DFT results

| Formula | Case | Theory | Remark | Segregation energy from a substitutional site in bulk Ru (negative if bound) [eV] |
|---|---|---|---|---|
| Ni at the (11-22)[1-100] symmetric tilt grain boundary in hcp Ru | substituting on the most compressed Ru site, one solute atom per 0.95 nm² | DFT (r2SCAN) | this method missed its lab check | -0.13 |